a free-standing (-111) film of 3 cation layers cut from monoclinic (P21/c) HfO2, in-plane lattice relaxed, with areas as cut, bare
functional: r2SCAN on r2SCAN+rVV10 geometries
remark: not checked against measurements
E$_{surf}$ (mean of both faces): 1.23 J/m2
relative energy ΔE referenced to monoclinic P21/c bulk: 555.9 meV per cation
magnitude of the vacuum-level step across the film: 0.00 eV

bare TiO$_{2}$ anatase (101) surface, surface Ti atom (bonded to 7 O; 1.4 Å below the adsorbate-free surface's top heavy atom) beside reacted F2 (split into 2 × F (on Ti)), coverage 0.86 per nm²
functional: PBEsol ΔSCF on r2SCAN+rVV10 geometries
remark: its lab check passed, but had no case like this; other products may be lower; less sure for a transition metal in a compound
Ti 2p3/2 binding energy shift relative to the substrate peak: 0.14 eV

Si$_{0.5}$Ge$_{0.5}$(100)-(2×1) slab whose dimer atoms each carry one H, Al atom (in C5H13AlO; bonded to O and 2 C, and to Ge of the surface) of reacted AlMe2(OiPr) (inserted into a surface Ge-Si bond), coverage 0.82 per nm²
functional: HSE06 ΔSCF on r2SCAN+rVV10 geometries
remark: not checked against measurements; one random arrangement of the alloy; other products may be lower
Al 2p3/2 CLS (ref. Al bonded to O and 2 C in gas-phase DMAI): -1.99 eV

gaseous (CF3)2CHOH, name: hexafluoroisopropanol
functional: B2GP-PLYP-D3(BJ)//ωB97X-D3(BJ)
remark: not checked against measurements; an electronic state is unsure
vertical detachment energy of the rearranged anion: 5.10 eV

C-doped InAs (F-43m, 6.25% of As sites substituted, 1.1×10²¹ cm⁻³), periodic array of neutral dopants, at the undoped r2SCAN+rVV10 lattice, no spin-orbit coupling
functional: DFT (r2SCAN)
remark: the same calculation in HSE06 missed its lab check; the doped cell's gap is inverted
theoretical change in the gap between the host-like VBM and CBM on doping: -0.152 eV

dissociative ionization of gaseous Ga(O$_{2}$CH)$_{2}$ to Ga(O$_{2}$CH)⁺ + O$_{2}$CH + 2e⁻ by electron impact
functional: PBE0-D3(BJ)//ωB97X-D3(BJ)
remark: not checked against measurements
thermochemical reaction threshold ΔE(0 K): 11.50 eV

InGaZnO$_{4}$ in the amorphous state, O atom (bonded to 3 In and 1 Zn at 1.98 to 2.19 Å), defect-free, quenched sample 7
functional: DFT (r2SCAN)
remark: such values missed their lab check; a learned potential made the glass
¹⁷O quadrupolar coupling constant C_Q: -2.98 MHz
EFG asymmetry parameter η: 0.72

A15 Mo3Si in Pm-3n
functional: r2SCAN+rVV10
relative change in optimized cell volume vs. vdW-DF2-B86R (rev-vdW-DF2): -1.0 %

gas-phase reaction Ti(MeCp)(OiPr)3 → Ti(MeCp)(OH)(OiPr)2 + propene
functional: r2SCAN-D4//PBE0-D3(BJ)
remark: not checked against measurements
enthalpy of reaction at 298 K: 77.4 kJ/mol

gas-phase ionizing electron–SiH$_{2}$(OSiH$_{3}$) collision yielding SiH$_{2}$ + SiH$_{3}$O⁺ + 2e (fragment ion rearranged)
functional: PBE0-D3(BJ)//ωB97X-D3(BJ)
remark: not checked against measurements
thermochemical reaction threshold ΔE(0 K): 10.79 eV

a-InGaZnO (In:Ga:Zn = 1:4:1), O atom (bonded to 3 Ga and 1 Zn; 2.92 Å from the defect) at an O vacancy (charge 0; the missing O was bonded to 1 In and 2 Ga; nearest metals Ga at 1.3 Å, Ga at 1.7 Å, In at 2.5 Å, Ga at 3.1 Å and Ga at 3.4 Å)
functional: DFT (r2SCAN)
remark: not checked against measurements; a learned potential made the glass; with the core hole its sign may differ
initial-state O 1s core-level binding energy shift relative to the O average in the defect-free film: 0.50 eV
initial-state contribution to the O 1s binding energy shift, referenced to the same atom with no defect present: 0.10 eV

bare (110) face of tungsten, reaction SiH3(nBu) → SiH2(nBu)* + H* (SiH3(nBu) = butylsilane), 1.13 nm² cell
functional: optB88-vdW//r2SCAN+rVV10
remark: not checked against measurements
reaction energy from the separated reactants to the adsorbed products, with the surface annealed: -3.07 eV